First-principles data

r2SCAN+rVV10 predicts that a single CH4 molecule on freestanding graphene with a pore formed by removing one six-carbon ring and substituting N for the 6 edge atoms (at the penetration transition state) (remark: the molecule can also react with the sheet) has a center-of-mass height h_COM measured from the sheet midplane of 0.00 angstrom, a COM-to-defect-center distance projected onto the sheet plane of 0.00 angstrom, a Bader net charge Q_mol on the molecule of -0.01 e, a shortest H(molecule)–N(sheet) distance of 2.13 angstrom, a longest C-H bond length in the molecule of 1.077 Å and a hole enlargement (displacement away from the guest in the sheet plane, averaged over the nearest atoms) of 0.03 angstrom.